Simulation summary

low-density non-crystalline InGaZnO$_{4}$ (mass density 4.75 g/cm³), O atom (neighbours Zn at 1.92 Å (which has 4 O), In at 2.00 Å (4 O), In at 2.08 Å (5 O); 2.39 Å from the defect) at an O vacancy (charge +2; the missing O was bonded to 3 In; nearest metals In at 2.4 Å, In at 2.6 Å, In at 2.9 Å, Zn at 3.1 Å and In at 4.0 Å), 1 eV broadening, energies calibrated against the measured ZnO peak | LAK with a full core hole on r2SCAN geometries (remark: such values missed their lab check; a learned potential made the glass) | E$_{onset}$ (O K-edge, σ = 0.25 Mb): 530.41 eV | O K-edge absorption centroid position in the 528–548 eV window: 538.30 eV | O K-edge XAS peak position (1st of 4 peaks): 530.6 eV | O K-edge photoabsorption peak location (no. 2 of 4): 534.0 eV | hν at O K-edge XAS peak 3 of 4: 535.4 eV | X-ray absorption peak energy E$_{p}$ (O K edge, 4th of 4 peaks): 543.7 eV